Calculated properties

At the DFT (LDA) level, scandium orthoniobate in P-4m2, no. 115 (under 4 GPa pressure) (remark: doubtful) shows a me* of 0.59 mₑ.